(113) NiSi$_2$ surface, fluorite-type, no reconstruction, stepped surface with (111) terraces ending in a full Si-Ni-Si layer, edge termination ranked second in stability by PBEsol at the midpoint of the chemical potential range, minimum coordination number 5 (on Si), 1 extra Si atom per period with respect to the crystal and its terraces / DFT-PBEsol (remark: not checked against measurements) / vacuum work function 4.75 eV
bare W(110) surface, reaction MoCl5 → MoCl4* + Cl* at a full inhibitor layer of trimethoxy(propyl)silane (bound by Si(nPr)(OMe)3 → SiC5H13O2* + CH2O* + ½ H2; 2.0 per nm²), cell footprint 1.48 nm² / r2SCAN+rVV10 (remark: an unconfirmed saddle; the reference layer relaxed to a lower form) / QTAIM charge of the reacting Mo atom at the transition state 0.97 e / QTAIM charge of the reacting Cl atom at the transition state -0.62 e